First-principles data

formula	system	theory	remark	EA (bulk band edge, mean of both faces) [eV]
vacuum-separated HfO2 (001) slab containing 12 cation layers and constructed from the monoclinic structure (space group P21/c)	adsorbate-free	r2SCAN+rVV10	not checked against measurements; the k-mesh can miss a band edge	3.19
a free-standing (010) film of 6 cation layers cut from monoclinic (P21/c) ZrO2	with 1 NH3 taken up on each face per 27 Å² cell	one-shot HSE06 on r2SCAN+rVV10 orbitals and geometries	not checked against measurements; sensitive to the arrangement of H; the k-mesh can miss a band edge	2.08
a free-standing (010) film of 4 cation layers cut from polar orthorhombic (Pca21) Hf0.5Zr0.5O2	polar axis c, Hf and Zr in alternate planes, with 2 H2O taken up on each face per 27 Å² cell	r2SCAN+rVV10	not checked against measurements; sensitive to the arrangement of H; the k-mesh can miss a band edge	2.43